Calculated properties

formula  space group  case  method  remark  result
KAl2NbO6  R3  -  GGA-PBEsol  -  electron effective mass 2.01 m_e
Co<sub>3</sub>CuMo<sub>2</sub>  R-3m, no. 166  -  HSEsol  -  spin polarisation near the Fermi level -17.27 %; largest spin moment on one atom 2.153 μB
Si<sub>3</sub>Sn  R3m, no. 160  biaxial ε<sub>∥</sub> = -0.8%, (0001) plane  r²SCAN  -  energy relative to the unstrained cell 1.666 meV/atom; mean in-plane stress, positive in tension -1.458 GPa
Se<sub>6</sub>Sn<sub>2</sub>Ti  P-31m, no. 162  -  r2SCAN+D3(BJ)  -  lowest optical phonon at the zone centre (negative if imaginary) -58.13 cm⁻¹
BiCu<sub>2</sub>LiS<sub>4</sub>  I-42m, no. 121  biaxial ε<sub>∥</sub> = -1.5%, (001) plane  r²SCAN  -  density of states within about 0.2 eV of the Fermi level 0.438 states/eV per atom; energy relative to the unstrained cell 1.592 meV/atom; mean in-plane stress, positive in tension -0.796 GPa
zinc silicon nitride (ZnSiN<sub>2</sub>)  R3m, no. 160  -  rev-vdW-DF2  -  formation energy -0.6 eV/atom
HfPdRhSn  F-43m, no. 216  -  DFT-LDA  -  lowest optical phonon at the zone centre (negative if imaginary) 65.07 cm⁻¹
GeInS<sub>3</sub>  P-31m, no. 162  -  PET-MAD-S 1.6+D3(BJ) (machine-learned potential)  without LO-TO splitting  highest zone-center phonon 380 cm-1